First-principles data

| Formula | Symmetry | Case | Functional | Remark | E_f [eV atom⁻¹] | experiment |
|---|---|---|---|---|---|---|
| HfSi2CGe2 | P3m1 | - | DFT-PBEsol | - | 0.14 | - |
| hexagonal AgRu | P-6m2 | - | DFT-PBE | - | 0.58 | - |
| Y2AlN3 | C2/m | - | PET-OMAD-S (machine-learned potential) | - | -1.43 | - |
| hexagonal cobalt monosilicide | P63/mmc | starting from the wurtzite structure | DFT-PBEsol | - | 0.07 | CoSi (FeSi type, P213): formation enthalpy -24 kcal/mol |
| cubic RbCuSe | F-43m | - | DFT-r2SCAN | - | -0.11 | - |
| rhombohedral SnPbGe2 | R3m | - | DFT-r2SCAN | doubtful: it includes the strain energy of another functional's geometry | 0.15 | - |
| Hg4TeSeS2 | Cm | - | revPBE | - | -0.30 | - |
| trigonal Al4TiC4 | P-3m1 | - | SevenNet-0 (machine-learned potential) | - | -0.29 | - |
| Ga2AlPAs2 | P3m1 | - | PET-OMAD-S (machine-learned potential) | - | -0.38 | - |
| tetragonal Sc2AlN3 | I4/mmm | - | PET-MAD-S 1.6 (machine-learned potential) | - | -1.87 | - |
| monoclinic Co2PtNiSi4 | Pm | - | DFT-PBEsol | - | -0.63 | - |
| dolomite-type MgB2SnO6 | - | - | DFT-PBE | - | -2.27 | - |
| hexagonal WTiS2Te2 | P-6m2 | - | DFT-PBEsol | doubtful: it includes the strain energy of another functional's geometry | -0.69 | - |
| orthorhombic Ge3Hf3N8 | Imm2 | - | PET-MAD-S 1.6 (machine-learned potential) | - | -0.86 | - |
| ScTiIr6B | F-43m | - | DFT-PBE | - | -0.74 | - |
| InAlBN3 | P3m1 | - | rev-vdW-DF2 | - | -0.12 | - |